Computed values

crystal & space group & system & functional & remark & result \\
\hline
reconstructed F-terminated a-SiO$_2$ surface & - & one impact of a neutral 25 eV Xe atom, incident along the normal, on a line that passes 0.56 Å from F 1.4 Å below the top and 0.92 Å from Si 2.3 Å below the top, slab at 0 K & RPBE on r2SCAN geometries & not checked against measurements; the slab is thin for this impact; one trajectory, not a mean; a learned potential made the glass & post-impact energy of the relaxed slab and all species leaving it, kinetic energy excluded, with respect to the original slab and the isolated projectile 3.71 eV \\
CHCHCCH on Al-terminated NiAl(100) & - & - & optB88-vdW//rev-vdW-DF2 & the same calculation in rev-vdW-DF2 missed its lab check & formation energy relative to CH$_4$(g) and H$_2$(g) 3.49 eV \\
elementary step CoH(PF$_3$)$_4$* → Co(PF$_3$)$_4$* + H* at the Co/Si-terminated (110) surface of CoSi$_2$ & - & - & RPBE//rev-vdW-DF2 & - & TS energy vs. gas-phase reactant 1.28 eV \\
CH3COOH* on bare NiO(100) & - & coverage 0.73 per nm², intact & RPBE-D3//r2SCAN+rVV10 & not checked against measurements; no Hubbard U; at best metastable, as a reacted form is lower in r2SCAN+rVV10 & E$_{ads}$ (negative for stable adsorption) -0.98 eV \\
adsorbate-free Pd(111) & - & Mo atom (in C5MoO5; bonded to 4 C and O, and to 2 Pd of the surface) of reacted Mo(CO)6 (split into C5MoO5 (on Pd) and CO (on Pd)), coverage 0.95 per nm² & PBEsol ΔSCF on r2SCAN+rVV10 geometries & its lab check passed, but had no case like this; its calibration, in a metal, may not carry over; other products may be lower; less sure for a transition metal in a compound & Mo 3d5/2 binding energy (referenced to the Fermi level, calibrated to one measured line) 227.62 eV \\
CF$_3$CHO* → CF$_3$CO* + H* on Ir(100) & - & - & optB88-vdW//rev-vdW-DF2 & the same calculation in rev-vdW-DF2 missed its lab check; no saddle was found on the path & proposed-path barrier height above the adsorbed initial state 0.01 eV; energy of the highest point on the proposed path relative to the gas-phase reactant -1.36 eV \\
vitreous GeS$_2$ & - & one NH3 molecule, at one cell's bottleneck, centred 2.23 Å from the nearest atom of the undisturbed glass, closest contact N to Ge 2.23 Å & transition-state theory on r2SCAN+rVV10 & not checked against measurements; a learned potential made the glass; a lower path may be missing; uncertain by an order of magnitude or more; a real film may be far more permeable & common logarithm of that cell's permeation coefficient in mol/(m s Pa) for a dilute gas at 200 °C -15.7; common logarithm of that cell's permeation coefficient in mol/(m s Pa) for a dilute gas at 400 °C -15.6 \\
wurtzite Al$_{0.86}$Sc$_{0.14}$N(0001) capacitor with N-terminated WN(0001) electrodes under short-circuit boundary conditions & - & 8 cation planes thick, ordered alloy with zigzag chains of the rarer cation, NiAs-type WN strained to fit the film, abrupt single-domain model & TASK on r2SCAN+rVV10 geometries & not checked against measurements; an electrode reconstructed & E$_⊥$ in the film (normal to the film plane, negative if opposing P) 2.2 MV/cm \\
clean Si(111)-(2×2) adatom–rest-atom surface & - & surface Si atom (bonded to H and 3 Si; 1.1 Å below the adsorbate-free surface's top heavy atom) beside reacted EtSH (split into C2H5S (on Si) and H (on Si)), coverage 0.65 per nm² & r2SCAN+rVV10 & the real surface's full reconstruction is left out; other products may be lower & bonded Si–H distance 1.49 angstrom; length of the Si–Si bond 2.34 angstrom \\
elementary step CH$_3$CH$_2$OH* → CH$_3$CH$_2$O* + H* on PF$_3$-covered Rh(111) with 3.0 preadsorbed PF$_3$ per nm² & - & 1.01 nm² cell & harmonic transition-state theory on RPBE//rev-vdW-DF2 & - & log₁₀(k_−1/s⁻¹), reverse step, per site with θ = 1 for each reacting adsorbate, T = 300 °C 6.1 \\
Ge & - & monovacancy complexed with substitutional In, at the measured lattice, charge 0, spin 1/2, about C2h symmetry, nucleus: Ge with 4 Ge at 2.44 to 2.45 Å, 4.13 Å from the atom with the most spin, mean of 4 alike & r2SCAN on HSE06 geometries & probably depends on the cell's size; sensitive to the k-mesh & local spin population from Voronoi analysis 0.016 electrons \\
N on O's site near the interface of amorphous SiO$_2$ on amorphous InGaZnO$_4$ (model 2) & - & 3.5 Å into the amorphous InGaZnO4 from interface 1 & DFT-r2SCAN & one site in one model; a metastable level in HSE06; the glass itself may hold the carrier; includes a wider rearrangement of the stack; an unsure charge correction; the same calculation in HSE06 missed its lab check & Fermi level above the amorphous InGaZnO$_4$ VBM at which charge states +3 and +1 have equal formation energy 1.50 eV \\
reaction Ru(Me-amd)2(CO)2* → Ru(Me-amd)(CO)2* + Me-amd* on Al-terminated RuAl(100) precovered with 13.6 H per nm² & - & 1.61 nm² cell, Me-amd: N,N'-dimethylacetamidinate & optB88-vdW//rev-vdW-DF2 & the same calculation in rev-vdW-DF2 missed its lab check on clean surfaces' barriers; the barrier may be far too high, as the path may not begin at the reactant's lowest pose; DFT didn't follow the whole path & activation barrier relative to the adsorbed reactant 1.17 eV \\
amorphous InGaZnO_x (In/Ga/Zn molar ratio 1/3/6) & - & Zn atom (with a share of the trapped electrons; neighbours O at 1.93, 2.06 and 2.09 Å; nearest metal Ga at 2.47 Å; 1.67 Å from the defect) at an O vacancy holding one H (charge -1; as H on metal; the missing O was bonded to 1 Ga and 3 Zn; nearest metals Zn at 1.7 Å, Ga at 1.8 Å, Zn at 2.1 Å, Zn at 2.1 Å and Ga at 3.4 Å) & DFT-r2SCAN & not checked against measurements; a learned potential made the glass; it may ionize in a larger cell; metals trap two of the electrons, and in HSE06 such forms are almost never as stable as charge +1; without the cell's charged background, about 0.2 eV higher per unit of positive charge; with the core hole its sign may differ & initial-state Zn 1s core-level shift (CLS) from the mean Zn binding energy in the defect-free film 0.39 eV; initial-state chemical shift of the Zn 1s XPS binding energy from the same atom's defect-free value 0.37 eV \\
cubic Y$_2$O$_3$ & Ia-3, no. 206 & substitutional Ca impurity at the Y site, on the Y site with 6 O neighbours at a mean 2.28 Å, net spin 2 μB at charge +1 and 1 μB at charge 0 & DFT-HSE06 & the same atoms are lower as another defect & offset ΔQ of the potential energy curve minima for charge states +1 and 0 2.66 amu^½ Å; maximum ionic displacement between the +1 and 0 charge states 0.15 angstrom \\
CdF2(111) & - & reaction Cd(acac)* + F* + Hacac(g) → Cd(acac)2* + HF(g) at a top Cd atom (originally bonded to 7 F), 1.50 nm² cell & r2SCAN+rVV10 & not checked against measurements & ligand uptake energy (negative = exothermic) 0.10 eV \\
metathesis reaction B(CH$_2$CH$_3$)$_2$(CH$_3$) + Zn(C$_2$H$_5$)$_2$ → B(CH$_2$CH$_3$)$_3$ + Zn(C$_2$H$_5$)(CH$_3$) in the gas phase & - & - & ωB97X-D3(BJ) & - & reaction entropy change ΔS at 298 K and a pressure of 1 bar -11.7 J/(mol K); ΔZPE_rxn -0.7 kJ/mol \\
O vacancy near the interface of amorphous Al$_2$O$_3$ on one-layer WSe$_2$ & - & 3.8 Å into the amorphous Al2O3 from interface 2, at a site bonded to 3 Al & HSE06+D3(BJ) & one site in one model & net spin moment of the cell at charge +1 1 μB; minimum Al–Al distance across the vacancy (q = +1) 3.33 angstrom; largest atomic Hirshfeld spin population, on Al, charge state +1 0.39 μB \\
substitutional fluorine impurity (F_O) in amorphous InGaZnO$_4$ & - & at an O site originally bonded to Ga at 1.89 Å, Zn at 2.02 Å, In at 2.18 Å & DFT-r2SCAN & a learned potential made the glass; not checked against measurements; one site in one model & Fermi level, counted upwards from the conduction band minimum, at which the ion takes two electrons and parts into a neutral O vacancy and a distant ion (charge +1) 1.02 eV \\
ZrN & Fm-3m, no. 225 & under a constant hydrostatic pressure of 4 GPa, in tension along [100], other stresses relaxed, stress and strain counted from the hydrostatic state & DFT-r2SCAN & past the first instability in r2SCAN & enthalpy per atom at 10% tensile strain relative to zero strain 138.4 meV/atom; enthalpy per atom at 12.5% tensile strain relative to zero strain 197.1 meV/atom; enthalpy per atom at 15% tensile strain relative to zero strain 255.8 meV/atom; enthalpy per atom at 17.5% tensile strain relative to zero strain 313.0 meV/atom \\
γ-InSe in space group R3m with P on 3.12% of its Se sites, N(P) = 5.3×10²⁰ cm⁻³ & - & bulk layered crystal, periodic array of neutral dopants, site beside 3 In (in its layer's lower half, along z), at the undoped r2SCAN+rVV10 lattice, site symmetry 3m, no spin-orbit coupling & LAK on r2SCAN+rVV10 geometries & not checked against measurements; another form is close in energy, and other methods may prefer it & Fermi energy below the valence band edge for jellium doping of the pure host to the same hole density 0.309 eV \\
monoclinic HfO$_2$ & P2$_1$/c, no. 14 & substitutional La impurity at the Hf site complexed with a substitutional C impurity at the O site, on the O site with 3 Hf neighbours at a mean 2.08 Å, net spin 1 μB at charge +2 and 2 μB at charge +1, in a metastable form at charge +1 & HISS & it has rearranged away from the named sites; one charge is never the lowest (negative U); such values missed their lab check & PL FWHM (0 K, electron capture, initial charge +2) 0.51 eV \\
reactant adduct in the vapor-phase protolysis step Ta(CH$_3$O)(CH$_3$)$_2$Cl$_2$ + CH$_3$OH → Ta(CH$_3$O)$_2$(CH$_3$)Cl$_2$ + CH$_4$ & - & singlet & PW6B95-D3(BJ)//ωB97X-D3(BJ) & not checked against measurements & enthalpy relative to the separated reactants at 298 K -30.6 kJ/mol \\
sapphire (Al$_2$O$_3$) & - & substitutional Zr impurity at the Al site complexed with a substitutional La impurity at the Al site, charge +2, spin 1/2, about C1 symmetry, nucleus: Zr with 6 O at 2.00 to 2.10 Å, part of the defect, 5.41 Å from the atom with the most spin & DD-PBE0 on HSE06 geometries & the isotropic part is numerically unsure by about 3 MHz; the isotropic part lacks core polarization & ⁹¹Zr isotropic hyperfine coupling constant 0.14 MHz \\